{"compound": "model of the nitrided Si(001)–SiO₂ interface", "system": "added Se atom (bonded to 2 Si at 2.22 Å with an angle of 105°; 2.1 Å into the amorphous SiO2 from the interface) at an N dangling bond (backed by two Si) with Se in place of the N (charge 0; 2.1 Å into the amorphous SiO2 from the interface) in a stack", "method": "PBEsol ΔSCF on HSE06 geometries", "remark": "atoms' shifts narrowly missed their lab check; one small model of the interface", "difference of the Se 3d binding energy from that of gaseous H2Se (the solid's counted from the valence band maximum of Si, and the gas's from the vacuum level) [eV]": -7.74}
{"compound": "interstitial Li atom in amorphous SiOC with 9% C and no H", "system": "charge state +1, averaged over cells", "method": "r²SCAN+rVV10 on r²SCAN geometries", "remark": "not checked against measurements; the glass is a bond-switching model", "barrier to diffuse 10 Å from its lowest-energy site [eV]": 0.78}
{"compound": "amorphous In-Zn oxide (In:Zn = 1:3)", "system": "O atom (neighbours Zn at 1.92 Å (which has 3 O), Zn at 2.05 Å (4 O), Zn at 2.06 Å (4 O), In at 2.18 Å (5 O); 2.78 Å from the defect) at an O vacancy (charge +2; the missing O was bonded to 4 Zn; nearest metals Zn at 2.4 Å, Zn at 2.5 Å, Zn at 2.5 Å, Zn at 2.6 Å and Zn at 2.8 Å)", "method": "r²SCAN with half a core hole", "remark": "such values missed their lab check; a learned potential made the glass", "change in oxygen K-edge X-ray absorption onset energy from that of the same atom without the defect [eV]": 0.13, "O K-edge XAS spectral centroid relative to that of the same atom in the absence of the defect [eV]": -0.18}
{"compound": "β-Si₃N₄(0001) with a mixed termination of Si-H at 6.0 nm⁻² and NH at 6.0 nm⁻²", "system": "reaction Si-H* + BuSH → Si-SBu* + H2 (BuSH = butanethiol), 1.50 nm² surface unit cell", "method": "ωB97M-V//r²SCAN+rVV10", "remark": "not checked against measurements", "adsorbed-product state energy with respect to the isolated reactants [eV]": -0.76, "net reaction energy with reactants and products at infinite separation [eV]": -0.69, "byproduct desorption energy, E_des [eV]": 0.08}